Compound & Space group & Case & Method & Remark & Result & experiment \\
\hline
NiFeSi$_2$ (100) & P2$_1$ & 4.5 Å film & PBE & doubtful & mean distance to the closest neighbouring atom 2.295 angstrom; film thickness (nucleus to nucleus) 2.766 angstrom; smallest interatomic separation 2.267 angstrom & - \\
α-thorium disilicide (110) & - & 5.8 Å film & PBEsol & - & D(E) averaged from about 0.2 eV below to about 0.2 eV above E$_F$ 0.589 states/eV per atom & - \\
Ga$_3$PAs$_2$ (10-10) & P6$_3$mc & 3.4 Å film & r2SCAN+D3(BJ) & - & ionization potential (IP) 5.53 eV & - \\
Ge3Sn & P3m1 & neutral Sn interstitial, 32-atom cell, Ge-rich & RPBE & doubtful: it includes the strain energy of another functional's geometry & defect formation enthalpy ΔH$_f$ 1.04 eV & - \\
InScN$_2$ & R-3m & Va$_\text{In}^{0}$, 28-atom cell & PBE & - & calculated largest gap near E$_F$ 2.054 eV; calculated highest occupied to lowest unoccupied eigenvalue gap 0.000 eV & - \\
magnesium difluoride (001) & Pa-3 & 5.0 Å film & PBE0@PBE & - & calculated band-gap energy 8.66 eV & bulk MgF2 (P42/mnm): optical gap = 11.8 eV (single crystal) \\
In$_2$AlGaO$_6$ & No. 146 & - & MACE-MPA-0 (machine-learned potential) & - & V/N 11.2 Å3/atom & - \\
chalcopyrite CuInSe2 & I-42d & (110) surface, 4.1 Å film & PET-MAD-S 1.6 (machine-learned potential) & - & surface energy per unit area 0.36 J m-2 & - \\
yttrium(III) nitride (001) & Fm-3m & 14.5 Å film & PBEsol & - & ionization potential (IP) 3.23 eV & - \\
AlYSi (100) & Cmcm & 4.0 Å film & PBEsol & - & WF 3.58 eV & - \\
HfTiSi4 & F222 & neutral Si vacancy (10-fold site), 36-atom cell, from the pure elements & PET-MAD-S 1.6 (machine-learned potential) & - & defect formation enthalpy ΔH$_f$ 1.90 eV & - \\
fcc cobalt metal (111) & - & 10.0 Å film & MACE-MPA-0 (machine-learned potential) & - & surface energy per unit area 2.26 J m-2 & Co (Fm-3m): mean surface energy = 1.95 J/m² (solid at melting point) \\
As$_4$S$_3$Se$_3$ & Cm & - & MACE-MPA-0+D3(BJ) (machine-learned potential) & - & formation energy from the elements -0.16 eV atom⁻¹ & - \\
Hf$_3$Ge$_2$ & P4/mbm & - & PBEsol & - & D(E) averaged from about 0.4 eV below to about 0.4 eV above E$_F$ 0.627 states/eV per atom & - \\
BiRuY & F-43m & - & PBE & - & D(E) averaged from about 0.2 eV below to about 0.2 eV above E$_F$ 1.314 states/eV per atom; ⟨v$_F$⟩ 3.191 10⁵ m/s & - \\
dibismuth tritelluride & R-3m & ultrathin sheet, 2 layers & PBEsol+D3(BJ) & - & ionization potential (IP) 4.95 eV & Bi2Te3 (R-3m): ionisation energy = 5.3 eV (photoemission threshold) \\